We ran r2SCAN on a (3-2-12)-oriented rhombohedral Rh3Zn4 surface (R-3) and found that its work function is 4.73 eV.
We ran r2SCAN on a (001)-oriented orthorhombic GeIrMgRhRuSi surface (Pnma) and found that its work function is 4.45 eV.
When a (001)-oriented triclinic Ga2Mn surface (P-1) is calculated with r2SCAN, the work function is 4.19 eV.
We ran r2SCAN on a (100)-oriented rutile niobium(IV) oxide surface (P4_2/mnm) and found that its work function is 4.93 eV.
When the (111) surface of TiAl2Si (I-4m2) is calculated with r2SCAN, the work function is 4.19 eV.
When a (211)-oriented orthorhombic Ir3O8Ru surface (Immm) is calculated with r2SCAN, the work function is 5.32 eV.
We ran r2SCAN on the (133) surface of Ti3AlSi5 (Cmcm) and found that its work function is 4.33 eV.
When a (101)-oriented orthorhombic GaSiTa surface (Cmcm) is calculated with r2SCAN, the work function is 4.35 eV.
We ran r2SCAN on the (101) surface of FeCu2Al7 (P4/mnc) (no spin) and found that its work function is 4.06 eV.
When the (111) surface of Rh2SnAs (P21/c) is calculated with r2SCAN+rVV10, the work function is 4.71 eV.
When the (310) surface of Nb5S4 (I4/m) is calculated with r2SCAN, the work function is 3.75 eV.
We ran r2SCAN on a (111)-oriented cubic InMg3N surface (Pm-3m) and found that its work function is 4.13 eV.
When a (10-12)-oriented trigonal BaGeLa2Se2 surface (P-3m1) is calculated with r2SCAN+rVV10, the work function is 3.22 eV.
We ran r2SCAN on the (110) surface of MnFeRh2 (Fm-3m) and found that its work function is 4.51 eV.
We ran r2SCAN on a (0001)-oriented rhombohedral C2Nb3PbS2 surface (R-3m) and found that its work function is 3.54 eV.
When the (110) surface of Nb4MoS4 (I4/m) is calculated with r2SCAN, the work function is 3.56 eV.
We ran r2SCAN+rVV10 on the (001) surface of Ba2RhH2 (I4/mmm) and found that its work function is 2.71 eV.
When a (110)-oriented cubic perovskite NbO3Sr surface (Pm-3m) is calculated with r2SCAN+rVV10, the work function is 2.96 eV.
When a (116)-oriented tetragonal Hg2Pd5Y surface (I4/mmm) is calculated with LDA, the work function is 4.64 eV.
We ran r2SCAN on a (105)-oriented alpha-tungsten monoboride surface (I4_1/amd) and found that its work function is 4.96 eV.
We ran r2SCAN on a (114)-oriented tetragonal B2Co2U surface (I4/mmm) and found that its work function is 3.36 eV.
We ran PBEsol on the (111) facet of purple plague (gold dialuminide) (Fm-3m) and found that its work function is 4.46 eV.
We ran r2SCAN on the (010) surface of Li4Sc3Zr7Ir8Cu3Sn6Sb4 (Cm) and found that its work function is 3.60 eV.
When a (20-21)-oriented hexagonal B2Ir3SiZr3 surface (P-62m) is calculated with r2SCAN, the work function is 4.19 eV.
When a (001)-oriented tetragonal Ge2LaRu2 surface (I4/mmm) is calculated with PBEsol, the work function is 2.45 eV.
We ran r2SCAN on the (112) surface of Pt5Sn2 (P4/mmm) and found that its work function is 5.09 eV.
We ran r2SCAN on a (103)-oriented monoclinic NiS4Ti2 surface (C2/m) and found that its work function is 5.15 eV.
We ran r2SCAN on a (010)-oriented orthorhombic Al3FeMnSi surface (Amm2) and found that its work function is 4.30 eV.
When a (20-1)-oriented monoclinic Ca2O9Sc5 surface (C2/m) is calculated with r2SCAN, the work function is 3.30 eV.
When a (010)-oriented orthorhombic CdGa3GeY2 surface (Cmmm) is calculated with r2SCAN, the work function is 3.12 eV.
We ran r2SCAN+rVV10 on a (100)-oriented monoclinic CsReTe3W2 surface (P2_1/m) and found that its work function is 2.39 eV.
When the (111) surface of TaGa2Al (P4/mmm) is calculated with r2SCAN, the work function is 4.35 eV.